Computed values

1. Sc2SiI2 in R-3m: r2SCAN with the gap of HSE06, with independent particles film's extinction coefficient k at 193 nm 1.22, film's refractive index n at 193 nm 1.63
2. Nb2CuAl3 in P4332: r2SCAN, for the best-conducting or the mean polarisation (remark: above a zero of ε1 at 0.75 eV that is too damped to count) energy of the lowest plasmon for the best-conducting or the mean polarisation 18.30 eV
3. potassium tetraperoxotantalate in I-42m: a calculation of effective masses (r2SCAN on HSE06's structure, without spin-orbit coupling) density-of-states mass of the electrons 2.99 mₑ, density-of-states mass of the holes 8.65 mₑ, mean hole mass 5.79 mₑ, electrons' least distance to the next band, among the states near their edge 0.00 eV, electron mass in the lightest direction 1.13 mₑ, electron mass in the heaviest direction 2.32 mₑ
4. spinel MnFe2O4 in Fd-3m, (110) surface: r2SCAN+U surface energy 1.57 J/m²